At the r2SCAN meta-GGA level, Ca₂ZnSn (space group No. 225) shows an average QTAIM charge of Ca of 1.33 e, an average QTAIM charge of Zn of -0.78 e and an average QTAIM charge of Sn of -1.88 e.